Q: What does r²SCAN+rVV10 give for V4SiSe4S4 (space group I-4m2) (remark: the magnetic order is undecided)?
A: The largest atomic moment is 1.77 μB, the magnetisation is 0.37 T, the size of the spin polarisation at Fermi level is 75 % and the lead of parallel spins over the best other order is 4 meV per magnetic atom.